O2 on an initially clean (100) surface of TiN (coverage 0.86 per nm², intact) was studied in vdW-DF2, where its shortest O_ads–Ti_surf bond distance equals 1.94 Å.

surface-bound H2O on silicon-terminated C54-TiSi2(111) was studied in rev-vdW-DF2, where its smallest bond length between O of the adsorbate and Ti of the surface equals 2.40 Å and its adsorbate O–H bond length equals 0.98 Å.

Within rev-vdW-DF2, O2 adsorbed on bare Ti(0001) (coverage 0.84 per nm², reacted: split into 2 × O (on Ti), 1 O-O bond opened) (remark: the program warned about an electronic state) is found to have a shortest O_ads–Ti_surf bond distance of 1.92 Å.

Within r2SCAN+rVV10, O3 adsorbed on the hydroxylated anatase TiO2 (001) surface (4.7 terminal OH nm⁻²) (coverage 0.78 per nm², intact) (remark: the real surface's reconstruction is left out) is found to have a shortest O_ads–Ti_surf bond distance of 2.50 Å and a maximum change in O–O bond length upon adsorption of 0.010 Å.